Computed values

Within HSE12s, VNi$_{2}$Si$_{2}$ [I4/mmm] (using the TaNi$_{2}$Si$_{2}$ cell parameters) is found to have a min. optical phonon freq. at Γ (imag. as negative) of 147.6 cm⁻¹.

SnPtS$_{2}$Te$_{2}$ [P3m1] (+2% biaxial strain parallel to (0001), zero out-of-plane strain) was studied in r²SCAN+D3(BJ), where its min. optical phonon freq. at Γ (imag. as negative) equals 22.14 cm⁻¹.

Sc$_{3}$Sb$_{2}$S [P$\bar{3}$m1] was studied in MACE-MPA-0 (machine-learned potential), where its min. optical phonon freq. at Γ (imag. as negative) equals 91.24 cm⁻¹.

Sr$_{2}$Cr$_{3}$As$_{2}$O$_{2}$ [I$\bar{4}$m2] (4 GPa) was studied in GGA-PBEsol, where its min. optical phonon freq. at Γ (imag. as negative) equals 33.81 cm⁻¹.

Within PET-OMat-S (machine-learned potential), Ga$_{4}$Al$_{3}$N$_{7}$ [R3m] (using the Sc$_{4}$Al$_{3}$N$_{7}$ cell parameters) is found to have a min. optical phonon freq. at Γ (imag. as negative) of 53.80 cm⁻¹.

KAlS$_{2}$ [R$\bar{3}$m] was studied in r²SCAN, where its min. optical phonon freq. at Γ (imag. as negative) equals 119.6 cm⁻¹, its mean κ$_{lat}$ (T = 300 K) equals 4.820 W/m-K, its κ$_{lat}$ ⊥ c at 300 K equals 5.408 W/m-K, its c-axis lattice thermal conductivity at 300 K equals 3.642 W/m-K and its Tr(κ$_{L}$)/3 at 300 K with zero isotopic mass variance equals 4.852 W/m-K.

Within LDA, Sc$_{2}$HfIr$_{2}$ [P$\bar{3}$m1] is found to have a min. optical phonon freq. at Γ (imag. as negative) of 126.7 cm⁻¹.

Cs$_{2}$TiSe$_{3}$ [Cmcm] ((010)-plane biaxial strain: +1%) was studied in HSE06, where its min. optical phonon freq. at Γ (imag. as negative) equals 31.26 cm⁻¹.

Within r²SCAN, BaLaPd$_{2}$P$_{2}$ [P$\bar{3}$m1] (6 GPa) is found to have a min. optical phonon freq. at Γ (imag. as negative) of 78.85 cm⁻¹.

Within PET-OMat-S (machine-learned potential), Y$_{5}$InN$_{6}$ [P2/m] ((010)-plane biaxial strain: +1.6%) is found to have a min. optical phonon freq. at Γ (imag. as negative) of 70.87 cm⁻¹.

Within HSE06, LuAl$_{2}$Si$_{2}$ [P$\bar{3}$m1] (+1.6% biaxial strain parallel to (0001), zero out-of-plane strain) is found to have a min. optical phonon freq. at Γ (imag. as negative) of 144.0 cm⁻¹.

Within HSEsol+SOC, CoPSe [P213] (on the lattice of RhPSe) is found to have a min. optical phonon freq. at Γ (imag. as negative) of 153.7 cm⁻¹.

Within Stillinger-Weber (force field), Cd$_{2}$Zn$_{5}$Te$_{7}$ [R3m] is found to have a min. optical phonon freq. at Γ (imag. as negative) of 21.63 cm⁻¹.

MgTiIrZn [F$\bar{4}$3m] was studied in GGA-PBEsol, where its min. optical phonon freq. at Γ (imag. as negative) equals 111.7 cm⁻¹, its EPC constant λ equals 0.520 and its electron mean free path λ (300 K) equals 2.867 nm.

CaSc$_{2}$Se$_{4}$ [I422] (using the CaAl$_{2}$Se$_{4}$ cell parameters) was studied in r²SCAN, where its min. optical phonon freq. at Γ (imag. as negative) equals 52.90 cm⁻¹, its ε$_{∞}$ (isotropic average) equals 6.713 and its n$_{∞}$ (orientational average) equals 2.591.

Within GGA-PBEsol, In$_{2}$Ga$_{3}$P$_{5}$ [R3m] is found to have a min. optical phonon freq. at Γ (imag. as negative) of 42.97 cm⁻¹, a mean κ$_{lat}$ (T = 300 K) of 27.71 W/m-K, a κ$_{lat}$ ⊥ c at 300 K of 31.20 W/m-K and a Tr(κ$_{L}$)/3 at 300 K with zero isotopic mass variance of 28.56 W/m-K.